DFT results

formula  space group  system  method  near-Fermi-level density of states (DOS, window half-width ≈ 0.4 eV) [states/eV per atom]
infinite-layer barium cuprate  -  F_O, 1-in-16 replacement  r2SCAN  0.176
Al3Cu4Ag  Pmma  Pb_Ag, 1-in-4 replacement  PBEsol  0.238
Hf8C3N3S2  P-3m1  V_Hf⁰ (next to 6 N), supercell of 48 atoms  r2SCAN  0.241
Ga2YSb  P4/mmm  -  LDA  0.375